[r²SCAN] Sr3AlWN5 in Cmcm: volumetric mass density = 4.84 g/cm^3, energy above the convex hull of competing phases = 321 meV per atom, cohesive energy (E_coh) = 5.04 eV/atom
[r2SCAN+rVV10] Au2CmBr5 in Pmmn: volumetric mass density = 7.31 g/cm^3, energy above the convex hull of competing phases = 124 meV per atom, cohesive energy (E_coh) = 3.36 eV/atom
[r2SCAN+rVV10] Nb2OTe2 in P2_1/m: volumetric mass density = 6.73 g/cm^3, energy above the convex hull of competing phases = 40 meV per atom, cohesive energy (E_coh) = 5.49 eV/atom, Fermi-level density of states = 0.22 per eV per atom
[r²SCAN] CuGaO in P-3: volumetric mass density = 7.49 g/cm^3, energy above the convex hull of competing phases = 80 meV per atom, cohesive energy (E_coh) = 4.32 eV/atom, Fermi-level density of states = 0.14 per eV per atom
[r²SCAN] Zn2Ga3Ge5 in P2/c: volumetric mass density = 5.93 g/cm^3, energy above the convex hull of competing phases = 54 meV per atom, cohesive energy (E_coh) = 3.03 eV/atom, Fermi-level density of states = 0.17 per eV per atom
[r²SCAN] LuThO3F in R-3m: volumetric mass density = 9.63 g/cm^3, energy above the convex hull of competing phases = 38 meV per atom, cohesive energy (E_coh) = 7.41 eV/atom
[r²SCAN] Ru2CuSn in P3: volumetric mass density = 10.68 g/cm^3, energy above the convex hull of competing phases = 87 meV per atom, Fermi-level density of states = 0.45 per eV per atom
[r²SCAN] LaTiVO6 in P-1, no spin: volumetric mass density = 4.80 g/cm^3, cohesive energy (E_coh) = 6.63 eV/atom
[r2SCAN+rVV10] HfO(C2O4) in Pnma: volumetric mass density = 5.93 g/cm^3, energy above the convex hull of competing phases = 86 meV per atom, cohesive energy (E_coh) = 6.69 eV/atom
[r²SCAN] ReMnGe2 in P2_1: volumetric mass density = 11.02 g/cm^3, energy above the convex hull of competing phases = 67 meV per atom, cohesive energy (E_coh) = 4.64 eV/atom, Fermi-level density of states = 0.18 per eV per atom
[r2SCAN+U] Mn2Fe2OsF15 in P21/c: volumetric mass density = 4.24 g/cm^3, energy above the convex hull of competing phases = 18 meV per atom
[r2SCAN+rVV10] Sn3O5Te in P-62m: volumetric mass density = 5.03 g/cm^3, energy above the convex hull of competing phases = 307 meV per atom, cohesive energy (E_coh) = 4.37 eV/atom
[r²SCAN] BaLa5Ir3 in C2/m: volumetric mass density = 7.34 g/cm^3, energy above the convex hull of competing phases = 15 meV per atom, Fermi-level density of states = 0.68 per eV per atom
[r²SCAN] Hf2Sn4Nb2O13 in P21: volumetric mass density = 6.47 g/cm^3, energy above the convex hull of competing phases = 51 meV per atom, cohesive energy (E_coh) = 6.14 eV/atom
[r²SCAN] LuMoO3 in Cmcm: volumetric mass density = 8.49 g/cm^3, energy above the convex hull of competing phases = 147 meV per atom, cohesive energy (E_coh) = 6.45 eV/atom
[r²SCAN] Ti9Fe2Ru18B8 in P4/mbm: volumetric mass density = 8.90 g/cm^3, energy above the convex hull of competing phases = 2 meV per atom, cohesive energy (E_coh) = 6.40 eV/atom, Fermi-level density of states = 0.28 per eV per atom